Simulation summary

B2FeOs4Sc2W (P4/mbm, no. 127), plane: (0 0 1), along: 1 0 0
functional: r2SCAN meta-GGA
ideal shear strength on the (001) plane along the a axis: 25.2 GPa
shear strain at peak stress: 20 %